LaLuAl2O6 in Pmma
functional: DFT-PBE
mean electron mass: 0.83 m_e

cubic AlN in No. 216, under 3 GPa
functional: DFT-r2SCAN
mean electron mass: 0.37 m_e